Calculated properties

With PET-OMat-S (machine-learned potential), we obtain for ordered In0.75Ga0.25As0.5Sb0.5 in Cm (-1.2% biaxial strain parallel to (010)) an energy relative to the unstrained cell of 2.659 meV/atom and a mean in-plane stress, positive in tension of -1.119 GPa.
Calculations on ordered GaP0.75As0.25 in Cm with PET-OMat-S (machine-learned potential) yield a volume of 21.6 Å³/atom.
With DFT-PBE, we obtain for YAl4N5 (yttrium aluminum nitride) in R-3m a volume of 9.7 Å³/atom.
With rev-vdW-DF2, we obtain for Re4S3Se4Te in Pm a density of states within about 0.4 eV of the Fermi level of 0.314 states/eV per atom.